First-principles data

gas-phase reaction InEtCl2 → InCl2 + Et
functional: ωB97M-V//PBE0-D3(BJ)
remark: not checked against measurements
bond dissociation enthalpy at 298 K: 245.8 kJ/mol
Gibbs energy of reaction at 298 K and 1 bar: 193 kJ/mol
Gibbs energy of reaction at 500 K and 1 bar: 155 kJ/mol
Gibbs energy of reaction at 700 K and 1 bar: 118 kJ/mol

gas-phase reaction PH2Ph → PH2 + Ph
functional: PBE0-D3(BJ)
remark: not checked against measurements; a structure keeps a stray imaginary mode
bond dissociation enthalpy at 298 K: 337.0 kJ/mol
reaction entropy at 298 K and 1 bar: 156 J/(mol K)

gas-phase reaction GaCl2(OSiH3) → GaCl2 + OSiH3
functional: r2SCAN-D4//PBE0-D3(BJ)
remark: not checked against measurements
bond dissociation enthalpy at 298 K: 403.8 kJ/mol

gas-phase reaction AlF3(PMe3) → AlF3 + PMe3
functional: r2SCAN-D4//PBE0-D3(BJ)
remark: this method missed its lab check
bond dissociation enthalpy at 298 K: 154.0 kJ/mol

the gas-phase reaction HfCl(NMe2)3 → HfCl(NMe2)2 + NMe2
functional: ωB97M(2)//PBE0-D3(BJ)
remark: not checked against measurements
bond dissociation enthalpy at 298 K: 409.8 kJ/mol

gas-phase reaction TiF3(OH) → TiF2(OH) + F
functional: r2SCAN-D4//PBE0-D3(BJ)
bond dissociation enthalpy at 298 K: 584.5 kJ/mol

gas-phase reaction AgCl(thf) → AgCl + THF, thf: tetrahydrofuran
functional: r2SCAN-D4//PBE0-D3(BJ)
remark: not checked against measurements
bond dissociation enthalpy at 298 K: 102.6 kJ/mol

gas-phase reaction SeH(SMe) → SeH + SMe
functional: ωB97M-V//PBE0-D3(BJ)
remark: not checked against measurements
bond dissociation enthalpy at 298 K: 225.9 kJ/mol
Gibbs energy of reaction at 298 K and 1 bar: 186 kJ/mol
Gibbs energy of reaction at 500 K and 1 bar: 158 kJ/mol
Gibbs energy of reaction at 700 K and 1 bar: 131 kJ/mol